| Crystal | System | Functional | Remark | Result |
|---|---|---|---|---|
| amorphous oxide of Ga and Zn in the atomic ratio 1:1 | Ga atom (neighbours O at 1.83, 1.87, 1.89 and 1.91 Å; nearest metal Ga at 3.08 Å; 4.4 Å from the defect) at an O vacancy holding one H (charge 0; as H on metal; the missing O was bonded to 1 Ga and 3 Zn; nearest metals Zn at 1.7 Å, Zn at 2.0 Å, Ga at 2.2 Å, Zn at 2.7 Å and Ga at 3.3 Å) | HSE06 on r2SCAN geometries | a learned potential made the glass; this form is never the stable one in HSE06 | net s spin on the atom (in its PAW sphere) 0.001 electrons; net p spin on the atom (in its PAW sphere) 0.001 electrons; net d spin on the atom (in its PAW sphere) 0.000 electrons |
| amorphous TiO2 with 4.1 OH per nm² | tricarbonyl(trimethylenemethane)ruthenium adsorbed on a full inhibitor layer of 3-hexyne (bound by hexyne + H* → C6H11*; 2.7 per nm²), 1.46 nm² cell | rev-vdW-DF2//r2SCAN+rVV10 | not checked against measurements; one patch of a glass that a learned potential made | molecular adsorption energy (negative if bound) -0.39 eV |
| a free-standing (-101) film of 8 cation layers cut from monoclinic (P21/c) ZrO2 | with 3 H2O taken up on each face per 35 Å² cell | one-shot HSE06 on r2SCAN+rVV10 orbitals and geometries | not checked against measurements | energy relative to the bulk monoclinic (P21/c) phase and free H2O at 0 K -58.1 meV per cation |
| magnesium-doped InAs (F-43m) with a dopant concentration of 5.6×10²⁰ atoms/cm³ (3.12% of the indium replaced) | periodic impurity array (q = 0), undoped r2SCAN+rVV10 latt. params., w/o SOC | r²SCAN | not checked against measurements | band velocity relative to the undoped band's (corrected for the array's band folding, at the Fermi surface) 0.97; spectral weight kept by the unfolded band (at the Fermi surface) 99 %; share of the band on Mg (at the Fermi surface) 0.3 %; share of the band on the replaced atom before doping (at the Fermi surface) 0.8 % |